Computed values

monoclinic Cu2HgS3SnTe [No. 8] by PBEsol -> shortest S–neighbor distance in the first coordination shell 2.260 Å, maximum distance from S to its first-shell neighbors 2.587 Å
InSH [Pm] by HSE06+D3 -> shortest S–neighbor distance in the first coordination shell 2.515 Å, maximum distance from S to its first-shell neighbors 2.515 Å
trigonal HfS6VZr [No. 156], strained +2.25% in shear between [11-20] and [1-100] by rev-vdW-DF2 (remark: doubtful: the cells may differ in a second way, such as a distortion that only some of them made, so their differences needn't come from the stated change) -> shortest S–neighbor distance in the first coordination shell 2.409 Å
Ge4SSe2Te [Pm] by rev-vdW-DF2 -> shortest S–neighbor distance in the first coordination shell 2.421 Å, maximum distance from S to its first-shell neighbors 2.527 Å
Mn2TiS4 [Cm] by r2SCAN -> shortest S–neighbor distance in the first coordination shell 2.403 Å, maximum distance from S to its first-shell neighbors 2.665 Å
orpiment (As2S3) [P21/c] by r2SCAN+D3(BJ) -> shortest S–neighbor distance in the first coordination shell 2.250 Å, maximum distance from S to its first-shell neighbors 2.295 Å
monoclinic CuHg2InS4 [No. 8] by r2SCAN -> shortest S–neighbor distance in the first coordination shell 2.294 Å, maximum distance from S to its first-shell neighbors 2.624 Å
monoclinic Nb2NiS4Se2 [No. 12] by r2SCAN+D3(BJ) -> shortest S–neighbor distance in the first coordination shell 2.173 Å, maximum distance from S to its first-shell neighbors 2.599 Å